Computed values

| Crystal | Symmetry | Functional | Result |
|---|---|---|---|
| Ti5O2 | C2/c, no. 15 | DFT (r2SCAN) | closest Ti–O contact distance 2.06 Å |
| LaScC | Pmmn | r2SCAN+rVV10 | closest Sc–C contact distance 2.32 Å; closest La–C contact distance 2.54 Å |
| ordered Hf0.5Zr0.5Au | P4mm, no. 99 | DFT (r2SCAN) | closest Hf–Au contact distance 2.85 Å; closest Zr–Au contact distance 2.87 Å |
| Hf4ScN5 | R-3m, no. 166 | DFT (r2SCAN) | closest Hf–N contact distance 2.24 Å; closest Sc–N contact distance 2.27 Å |
| NiSr2O4 | Fd-3m, no. 227 | DFT (r2SCAN) | closest Ni–O contact distance 1.85 Å; closest Sr–O contact distance 2.50 Å |
| AuSrBa | I4mm, no. 107 | r2SCAN+rVV10 | closest Sr–Au contact distance 3.27 Å; closest Ba–Au contact distance 3.40 Å |
| Ba3NiIr2O9 | P63/mmc | r2SCAN+U | closest Ir–O contact distance 1.94 Å; closest Ni–O contact distance 2.07 Å; closest Ba–O contact distance 2.88 Å |
| Cr2Sr3O8 | C2, no. 5 | r2SCAN+U | closest Cr–O contact distance 1.68 Å; closest Sr–O contact distance 2.43 Å |
| GaCuBa | P-1, no. 2 | r2SCAN+rVV10 | closest Cu–Ga contact distance 2.43 Å; closest Ba–Cu contact distance 3.20 Å |
| GaCuSrBa | R3m, no. 160 | r2SCAN+rVV10 | closest Cu–Ga contact distance 2.54 Å; closest Sr–Cu contact distance 3.23 Å; closest Ba–Ga contact distance 3.36 Å |
| SnTeS4 | P2/m, no. 10 | r2SCAN+rVV10 | closest Sn–S contact distance 2.58 Å; closest Te–S contact distance 2.67 Å |
| FePtTe4 | P2/m | r2SCAN+rVV10 | closest Fe–Te contact distance 2.63 Å; closest Pt–Te contact distance 2.68 Å |
| Ta6S | C2/c | DFT (r2SCAN) | closest Ta–S contact distance 2.45 Å; smallest tantalum–tantalum separation d_min 2.64 Å |
| AgCa5O6 | C2/m, no. 12 | DFT (r2SCAN) | closest Ca–O contact distance 2.29 Å; closest Ag–O contact distance 2.33 Å |
| ZnCr3(SO4)6 | R3 | DFT (r2SCAN) | closest S–O contact distance 1.45 Å; closest Cr–O contact distance 1.92 Å; closest Zn–O contact distance 2.06 Å |
| inverse spinel nickel gallium oxide | Imma, no. 74 | r2SCAN+U | closest Ga–O contact distance 1.86 Å; closest Ni–O contact distance 2.04 Å |
| In2Te | P-3m1, no. 164 | r2SCAN+rVV10 | closest In–Te contact distance 3.11 Å |
| V2CaO4 | P2_1/c, no. 14 | r2SCAN+U | closest V–O contact distance 1.96 Å; closest Ca–O contact distance 2.34 Å |
| PdRhSr6 | C2/m, no. 12 | r2SCAN+rVV10 | closest Sr–Rh contact distance 2.93 Å; closest Sr–Pd contact distance 3.01 Å |
| Pt3MnSe8 | R-3m, no. 166 | r2SCAN+rVV10 | closest Mn–Se contact distance 2.50 Å; closest Pt–Se contact distance 2.50 Å |
| AlLa3O6 | Cmc2_1, no. 36 | DFT (r2SCAN) | closest Al–O contact distance 1.77 Å; closest La–O contact distance 2.33 Å |
| Bi14O16(SeO4)5 | C2 | DFT (r2SCAN) | closest Se–O contact distance 1.64 Å; closest Bi–O contact distance 2.09 Å |
| o-zirconium ruthenium phosphide | - | DFT (r2SCAN) | closest Ru–P contact distance 2.40 Å; closest Zr–P contact distance 2.75 Å |
| Fe2MnTi3 | P4/mmm, no. 123 | DFT (r2SCAN) | closest Ti–Fe contact distance 2.55 Å; closest Ti–Mn contact distance 2.57 Å |